Simulation summary

At the PBE0-D3(BJ) level, the gas-phase reaction SiMe3(OMe) → SiHMe3 + HCHO (remark: not checked against measurements) shows an activation enthalpy at 298 K (one step) of 300.4 kJ/mol and an activation entropy at 298 K and 1 bar (one step) of -13 J/(mol K).
According to r2SCAN-D4//PBE0-D3(BJ), the gas-phase reaction BiMe3 + H2O → BiMe2(OH) + CH4 (remark: not checked against measurements; the barrier from the reactants' complex may be much higher) has an activation enthalpy at 298 K (one step, from separated reactants) of 130.9 kJ/mol.
According to PBE0-D3(BJ)//ωB97X-D3(BJ), the insertion SiCl4(g) + SiH2(g) → SiH2ClSiCl3(g) (remark: the same calculation in ωB97M-V missed its lab check on activation energies) has an activation enthalpy at 298 K (from separated reactants, singlet path) of -26.2 kJ/mol.
According to CCSD(T)//PBE0-D3(BJ), the gas-phase reaction SbH2(NHMe) → SbH + MeNH2 (remark: not checked against measurements; the products need a change of spin) has an activation enthalpy at 298 K (one step) of 175.1 kJ/mol.
According to ωB97M-V//ωB97X-D3(BJ), the gas-phase reaction Mo(CO)5 + Si(NH2)4 → MoH(NHSi(NH2)3)(CO)5 (second reactant: a molecular model of an amino group; surface modeled: silicon nitride) (remark: not checked against measurements) has an activation enthalpy at 298 K (from separated reactants, singlet path) of 89.9 kJ/mol.
According to ωB97M-V//PBE0-D3(BJ) in PySCF, the gas-phase reaction Ga(NHMe)3 → GaH(NHMe)2 + HN=CH2 (remark: not checked against measurements) has an activation enthalpy at 298 K (one step) of 193.8 kJ/mol.
At the ωB97M-V//ωB97X-D3(BJ) level, the bimolecular gas-phase addition step NH3 + WOCl4 → W(NH2)(OH)Cl4 (remark: not checked against measurements) shows an activation enthalpy at 298 K (from separated reactants, singlet path) of 123.8 kJ/mol.
At the ωB97M-V//ωB97X-D3(BJ) level, the gas-phase silylation Al(CH3)2Cl + Si2H6 → Al(SiH3)(CH3)Cl + SiH3CH3 (remark: not checked against measurements) shows an activation enthalpy at 298 K (from separated reactants, singlet path) of 138.7 kJ/mol.
According to r2SCAN-D4//ωB97X-D3(BJ), the gas-phase ligand exchange SiCl4 + SiH4 → SiHCl3 + SiH3Cl (remark: not checked against measurements) has an activation enthalpy at 298 K (from separated reactants, singlet path) of 176.7 kJ/mol.
At the ωB97M(2)//PBE0-D3(BJ) level, the gas-phase reaction (CH3)2NNH2 → CH3NCH2 + NH3 (remark: the same calculation in ωB97M-V missed its lab check on main-group barriers) shows an activation enthalpy at 298 K (one step) of 295.0 kJ/mol.
According to PBE0-D3(BJ)//ωB97X-D3(BJ), the gas-phase protolysis Co(acac)2 + HCOOH → Co(HCOO)(acac) + Hacac (Hacac: acetylacetone (enol), acac: acetylacetonate) (remark: the same calculation in ωB97M-V missed its lab check on activation energies; the saddle lies below the separated products) has an activation enthalpy at 298 K (from separated reactants, quartet path) of -9.5 kJ/mol.
At the PBE0-D3(BJ)//ωB97X-D3(BJ) level, the gas-phase reaction HfCpCl3 + cyclo[OSiH2OSiH2] → Hf(OSiH2OSiH2(cyclo[CHCHCHCHCH]))Cl3 (second reactant: a molecular model of a siloxane ring of two Si; surface modeled: silica) (remark: not checked against measurements) shows an activation enthalpy at 298 K (from separated reactants, singlet path) of 59.2 kJ/mol.
At the PBE0-D3(BJ)//ωB97X-D3(BJ) level, the gas-phase protolysis Ru(EtCp)(dmpd) + N2H4 → Ru(NH2NH)(EtCp) + Hdmpd (Hdmpd: 2,4-dimethyl-1,3-pentadiene, dmpd: 2,4-dimethylpentadienyl) (remark: the same calculation in ωB97M-V missed its lab check on activation energies; the saddle lies below the separated products) shows an activation enthalpy at 298 K (from separated reactants, singlet path) of 70.1 kJ/mol.
At the PBE0-D3(BJ) level, the gas-phase reaction ScCp3 + NH3 → ScCp2(NH2) + CpH (remark: not checked against measurements; the saddle lies below the separated products; the barrier from the reactants' complex may be much higher) shows an activation enthalpy at 298 K (one step, from separated reactants) of 16.0 kJ/mol and an activation entropy at 298 K and 1 bar (one step, from separated reactants) of -142 J/(mol K).
According to r2SCAN-D4//ωB97M-V, the gas-phase reaction WBr4 + H2 → WHBr3 + HBr (remark: not checked against measurements; the saddle lies below the separated products; oxidative addition wasn't searched) has an activation enthalpy at 298 K (one step, from separated reactants) of 106.5 kJ/mol.
According to CCSD(T)//PBE0-D3(BJ), the gas-phase reaction Si(OiPr)4 → SiH(OiPr)3 + Me2CO (remark: not checked against measurements) has an activation enthalpy at 298 K (one step) of 302.4 kJ/mol.
At the PBE0-D3(BJ)//ωB97X-D3(BJ) level, the ligand redistribution ReF6(g) + Al(CH3)3(g) → Re(CH3)F5(g) + Al(CH3)2F(g) (remark: not checked against measurements; strong spin-orbit coupling is left out) shows an activation enthalpy at 298 K (from separated reactants, doublet path) of 17.5 kJ/mol.
According to PBE0-D3(BJ)//ωB97X-D3(BJ), the gas-phase reaction Mo(MeCp)(CO)(NO) + HOSiH2OSiH2OH → MoH(OSiH2OSiH2OH)(MeCp)(CO)(NO) (second reactant: a molecular model of a pair of neighbouring silanols; surface modeled: silica) (remark: not checked against measurements; a proton relay through the neighboring OH wasn't searched, and can be far lower) has an activation enthalpy at 298 K (from separated reactants, singlet path) of -52.3 kJ/mol.
At the PBE0-D3(BJ)//ωB97X-D3(BJ) level, the gas-phase abstraction Ir(EtCp)(cod) + CH3 → Ir(cyclo[C(CH2CH2)CHCHCHCH])(cod) + CH4 (cod: 1,5-cyclooctadiene) (remark: the same calculation in ωB97M-V missed its lab check on activation energies) shows an activation enthalpy at 298 K (from separated reactants, doublet path) of 39.1 kJ/mol.
According to PBE0-D3(BJ), the gas-phase reaction Zn(OMe)2 + NH3 → Zn(NH2)(OMe) + MeOH (remark: not checked against measurements; the saddle lies below the separated products; the reactants first form a complex; the barrier from the reactants' complex may be much higher) has an activation enthalpy at 298 K (one step, from separated reactants) of -17.4 kJ/mol and an activation entropy at 298 K and 1 bar (one step, from separated reactants) of -144 J/(mol K).
According to CCSD(T)//PBE0-D3(BJ), the gas-phase reaction Al(CH3)Cl2 → AlCl + CH3Cl (remark: the same calculation in ωB97M-V missed its lab check on main-group barriers) has an activation enthalpy at 298 K (one step) of 434.9 kJ/mol.
According to ωB97M(2)//PBE0-D3(BJ), the gas-phase reaction AsH2(NEt2) → AsH3 + EtN=CHMe (remark: not checked against measurements) has an activation enthalpy at 298 K (one step) of 327.4 kJ/mol.
At the r2SCAN-D4//PBE0-D3(BJ) level, the gas-phase reaction La(OiPr)3 + NH3 → La(NH2)(OiPr)2 + iPrOH (remark: not checked against measurements; the saddle lies below the separated products; the reactants first form a complex; the barrier from the reactants' complex may be much higher) shows an activation enthalpy at 298 K (one step, from separated reactants) of -5.3 kJ/mol.
According to PBE0-D3(BJ)//ωB97X-D3(BJ), the oxo-transfer reaction RhCl(CO) + N2O → RhOCl(CO) + N2 in the gas phase (remark: the same calculation in ωB97M-V missed its lab check on activation energies) has an activation enthalpy at 298 K (from separated reactants, triplet path) of 85.4 kJ/mol.